First-principles data

| Compound | Space group | System | Method | Remark | Largest on-site spin moment [Bohr magnetons] |
|---|---|---|---|---|---|
| indium tantalate | C2/m | W-on-Ta substitution, substitution level 1/6 | PBEsol | doubtful: two programs disagree under PBEsol | 0.359 |
| Cr2Ag2SbS6 | C2/m | - | HSE06 | - | 2.972 |